DFT results

Crystal, Symmetry, System, Method, Remark, Result
iridium (Ir), Fm-3m, "magnesium atoms randomly occupying iridium lattice sites, concentration of 2.9 per 100 host sites, no thermal vibrations, isotropic average", PBEsol + Kubo-Greenwood, "spin-orbit coupling, which is left out, would probably raise it", ρ0 11.2 μΩ·cm; ρ_res/c (c = defect concentration) 3.9 μΩ cm per % of sites
aluminum (Al), Fm-3m, "tantalum atoms randomly occupying aluminum lattice sites, concentration of 12.0 per 100 host sites, no thermal vibrations, isotropic average", r²SCAN + Kubo-Greenwood on PBEsol geometries, -, ρ0 75.0 μΩ·cm; ρ_res/c (c = defect concentration) 6.2 μΩ cm per % of sites
ruthenium (Ru), P6_3/mmc, "arsenic atoms randomly occupying ruthenium lattice sites, concentration of 3.1 per 100 host sites, no thermal vibrations, isotropic average", r²SCAN + Kubo-Greenwood on PBEsol geometries, -, ρ0 26.4 μΩ·cm; ρ_res/c (c = defect concentration) 8.4 μΩ cm per % of sites
rhodium aluminide (RhAl), Pm-3m, "magnesium atoms randomly occupying aluminum lattice sites, 24% of Al sites, equivalent to 11.8 per 100 total lattice sites, no thermal vibrations, isotropic average", r²SCAN + Kubo-Greenwood on PBEsol geometries, "over 15% unsure, as the sampled cells differ; the extrapolation to zero broadening is over 20% unsure", ρ0 6.2 μΩ·cm; ρ_res/c (c = defect concentration) 0.53 μΩ cm per % of sites
dicobalt silicide (Co2Si), Pnma, "site-exchange disorder, long-range order 0.51, with 1 for full order and 0 for random, initialized ferromagnetically, frozen ions, averaged over directions, 1/ρ = 1/ρ↑ + 1/ρ↓", r²SCAN + Kubo-Greenwood on PBEsol geometries, "not checked against measurements; may be somewhat high, as the method gives the perfect crystal a resistivity too; spin mixing could raise it; unreliable and perhaps mostly an artifact, as the method gives even the perfect crystal a sizable resistivity; the host has few or slow carriers, so it may be off severalfold; any ferromagnetism of this host is weak, and may not be real; a cell changed shape, which a film might not allow; this functional tends to overestimate metals' moments", ρ0 123 μΩ·cm
trimolybdenum silicide (Mo3Si), Pm-3n, "N atoms dispersed at random in the lattice interstices, concentration of 6.2 per 100 host sites, no thermal vibrations, isotropic average", LDA + Kubo-Greenwood on PBEsol geometries, not checked against measurements, ρ0 70.2 μΩ·cm; ρ_res/c (c = defect concentration) 11 μΩ cm per % of sites
tungsten (W), Im-3m, "random substitution of tungsten by vanadium, concentration of 25.0 per 100 host sites, no thermal vibrations, isotropic average", r²SCAN + Kubo-Greenwood on PBEsol geometries, "the extrapolation to zero broadening is over 20% unsure; spin-orbit coupling, which is left out, would probably raise it", ρ0 4.2 μΩ·cm; ρ_res/c (c = defect concentration) 0.17 μΩ cm per % of sites
copper dialuminide (CuAl2), I4/mcm, "palladium atoms randomly occupying copper lattice sites, 36% of Cu sites, equivalent to 11.9 per 100 total lattice sites, no thermal vibrations, isotropic average", PBEsol + Kubo-Greenwood, -, ρ0 9.2 μΩ·cm; ρ_res/c (c = defect concentration) 0.77 μΩ cm per % of sites
Al3V, I4/mmm, "antisite disorder, D022 structure, long-range order parameter 0.75, where 1 is ordered and 0 random, begun with parallel moments, atoms at rest, averaged over directions, two spin channels in parallel", PBEsol + Kubo-Greenwood, "not checked against measurements; spin mixing could raise it; unreliable and perhaps mostly an artifact, as the method gives even the perfect crystal a sizable resistivity; the host has few or slow carriers, so it may be off severalfold", ρ0 250 μΩ·cm
titanium disilicide (TiSi2), Fddd, "gallium atoms randomly occupying silicon lattice sites, 4% of Si sites, equivalent to 2.9 per 100 total lattice sites, no thermal vibrations, isotropic average", PBEsol + Kubo-Greenwood, "the extrapolation to zero broadening is over 20% unsure; may be somewhat high, as the method gives the perfect crystal a resistivity too", ρ0 8.0 μΩ·cm; ρ_res/c (c = defect concentration) 2.8 μΩ cm per % of sites
nickel monosilicide (NiSi), Pnma, "molybdenum atoms randomly occupying nickel lattice sites, 24% of Ni sites, equivalent to 12.0 per 100 total lattice sites, no thermal vibrations, isotropic average", r²SCAN + Kubo-Greenwood on PBEsol geometries, "a cell changed shape, which a film might not allow", ρ0 214 μΩ·cm; ρ_res/c (c = defect concentration) 18 μΩ cm per % of sites
a-Mo36Si24O40, -, "simulated melt quench, clamped nuclei", PBEsol + Kubo-Greenwood, "the same calculation in r2SCAN missed its lab check on glasses; the true value may be far higher, owing to localization; glasses richer in Si come out far too low; its elements have begun to separate, so it may depend on the cell's size; a learned potential made the glass", zero-temperature resistivity 541 μΩ·cm